Calculated properties

Formula & Case & Theory & Remark & E$_{seg}$ at the most stable segregation site, relative to a substitutional site in bulk RhAl (negative if bound) [eV] \\
\hline
magnesium atom replacing aluminum at the Σ3 [1$\bar{1}$0](111) symmetric tilt grain boundary in RhAl of CsCl type & Γ = 1/0.61 atoms/nm² & RPBE & not checked against measurements & 0.09 \\